## lead selenite in R3m, No. 160
r2SCAN+rVV10 results
calculated band gap: 2.69 eV
expt.: PbSeO3 (P21/m): band gap 3.17 eV

## trigonal CuInAs2Se6 in P31c, no. 159
r²SCAN results
calculated band gap: 0.72 eV

## Mg2Zn3(Br3)2(OH)8 in P-1
r2SCAN+rVV10 results
calculated band gap: 1.64 eV

## B$_{2}$AsP in I$\bar{4}$2d, No. 122
HSEsol results
calculated band gap: 1.79 eV

## Zr2SiN4 in Fd-3m
HSE06 results
calculated band gap: 0.00 eV

## ZnGaAlHfN4 in I-4
HSE06 results
calculated band gap: 3.83 eV

## YAgGa$_{6}$ intermetallic in P4/mmm, No. 123
r²SCAN results
calculated band gap: 0.00 eV

## beryllium phosphide in Ibam, No. 72
TASK results
calculated band gap: 1.82 eV

## InGaSe$_{2}$S in Cmc2$_{1}$, No. 36
DD-r2SCANH with spin-orbit coupling results
calculated band gap: 2.08 eV

## Cs6NiAs2 in Cmcm
r²SCAN results
calculated band gap: 0.00 eV

## trigonal RbK2Bi2InS6 in P-3m1, trigonal
HSE06 results
calculated band gap: 2.25 eV

## Ba$_{3}$Sn$_{2}$SbO$_{9}$ in P$\bar{3}$m1, No. 164
r²SCAN results
calculated band gap: 0.00 eV

## KP$_{3}$ (potassium phosphide) in P1, No. 1
HSE06 results
calculated band gap: 2.63 eV

## yttrium monoxide in Fm$\bar{3}$m, No. 225
PBEsol results
calculated band gap: 0.00 eV

## Cs$_{4}$CdZnSn$_{2}$ intermetallic in P4$_{2}$/m, No. 84
HSE06 results
calculated band gap: 1.12 eV

## MgSiBP$_{3}$ in Cc, No. 9
r²SCAN results
calculated band gap: 1.73 eV